- Pb4Cd2Te5Se [C2/m]: PET-MAD-S 1.6 (machine-learned potential) bulk modulus B0 41 GPa
- Zr4Ru [I4/m]: PET-OMAD-S (machine-learned potential) bulk modulus B0 103 GPa
- RaGaAs [P3m1]: PBEsol bulk modulus B0 40 GPa
- Sc3RuCoAl4 [P-6]: MACE-MPA-0 (machine-learned potential) bulk modulus B0 108 GPa
- CdSn4Se5 [I4/m]: PBEsol bulk modulus B0 55 GPa
- TiFe2Co5 [I4/mmm]: EAM (force field) bulk modulus B0 183 GPa
- ordered Rb2S0.5Se0.5 [R-3m]: PBEsol bulk modulus B0 16 GPa
- Zr2Ni2Au [P4/mbm]: PBEsol bulk modulus B0 167 GPa
- Ba2YInAg2S2Se4 [C2/m]: MACE-MPA-0 (machine-learned potential) bulk modulus B0 37 GPa
- FeTa2S6 [Cm]: PET-OMat-S+D3(BJ) (machine-learned potential) bulk modulus B0 60 GPa
- Sr2RhCoSi2 [P-4m2]: PBEsol bulk modulus B0 39 GPa
- TiNbAu [P4/nmm]: PET-MAD-S 1.6 (machine-learned potential) bulk modulus B0 136 GPa
- IrGeSe [P2_1]: PBEsol bulk modulus B0 151 GPa
- Ba6SbAsCl2Br4 [I4/mmm]: PET-MAD-S 1.6 (machine-learned potential) bulk modulus B0 25 GPa
- Ir3Rh3Co10 [C2]: PET-OMat-S (machine-learned potential) bulk modulus B0 105 GPa
- HfZr3Pd4Ge4 [Pm]: PBEsol bulk modulus B0 168 GPa